Simulation summary

Formula & System & Method & Remark & Result \\
\hline
rutile-phase TiO$_{2}$ & (101) film coherently strained to MoO$_{2}$, space group P1, axes of the ideal rutile cell & r2SCAN+rVV10 & not checked against measurements; undoped rutile TiO2 comes out much too soft & mean Ti polar displacement ⟨u$_{a}$⟩ 0.001 Å; polar displacement parallel to b averaged over titanium sites 0.001 Å; average Ti polar off-centering along c 0.002 Å; point-charge polarization with formal ionic charges 0.5 μC/cm² \\
Sr-site-substituted SrTiO$_{3}$ in the perovskite structure (5 Ba per 8 f.u.) & monoclinic Cm, one special quasirandom structure, stress-free, pseudocubic axes a ≤ b ≤ c & DFT-PBEsol & not checked against measurements; omits the quantum motion that keeps real SrTiO3 non-polar; includes local shifts around the defects & mean Ti polar displacement ⟨u$_{a}$⟩ 0.081 Å; polar displacement parallel to b averaged over titanium sites 0.085 Å; average Ti polar off-centering along c 0.085 Å \\